DFT results

Sc diffusion along the (11-21)[1-100] symmetric tilt grain boundary in hcp Ru | RPBE (remark: the same calculation in r2SCAN missed its lab check) | Q along [1-100] (formation + migration): 3.01 eV | Q along [11-2-6] (formation + migration): 3.01 eV | activation energy in the easiest direction minus the bulk value: -1.45 eV | segregation-corrected activation energy difference, Q<sub>gb</sub> + E<sub>seg</sub> − Q<sub>bulk</sub> (easiest direction): -2.00 eV
C diffusion along the coincidence interface of Cu(111) with C-terminated 3C-SiC(-1-1-1), coincidence-site match of 13:9 surface cells, θ = 13.9°, SiC strain -1.4%, -1.4% | r2SCAN (remark: this method missed its lab check; an idealized interface) | Q along [-101] (formation + migration): 1.19 eV | Q along [1-21] (formation + migration): 1.19 eV | activation energy in the easiest direction minus the bulk value: 0.03 eV | segregation-corrected activation energy difference, Q<sub>gb</sub> + E<sub>seg</sub> − Q<sub>bulk</sub> (easiest direction): -0.28 eV
intragranular diffusion of Ru in bulk Cu | r2SCAN+rVV10 (remark: the same calculation in r2SCAN missed its lab check) | total activation energy for diffusion: 2.51 eV
boron diffusion along the Σ=5 (001) twist boundary of face-centred cubic Ir | r2SCAN (remark: this method missed its lab check) | Q along [-130] (formation + migration): 1.81 eV